DFT results

Li2ZnTi3O8 (R3m, No. 160) was studied in r²SCAN, where its net magnetization equals 0.00 μ_B/atom.

Pb2MgTeO6 (R-3, No. 148) was studied in r²SCAN, where its density equals 8.61 g/cm^3, its formation energy ΔE_cp relative to the most competing phases equals 2 meV per atom and its cohesive energy (E_coh) equals 4.28 eV atom⁻¹.